## amorphous InGaZnO4 with 6.9 OH per nm², Ga atom (in CH3Ga; bonded to C, and to 3 O of the surface) of the adsorbed product of the step O-H* + O-GaMe2* → (O)2GaMe* + CH4 (earlier: GaMe3 binds at O-H and loses Me as CH4), coverage 0.86 per nm²
PBEsol ΔSCF on r²SCAN+rVV10 geometries results
remark: its lab check passed, but had no case like this; one small patch, and a learned potential made the glass; the surface is metastable, as it has a lower form; the product may have lower forms
E_B(Ga 2p3/2) − E_B(substrate Ga 2p3/2): 0.45 eV